Calculated properties

At the r2SCAN level, the (231) FePt4 surface (space group I4/m) shows a γ_surf of 1.82 J/m².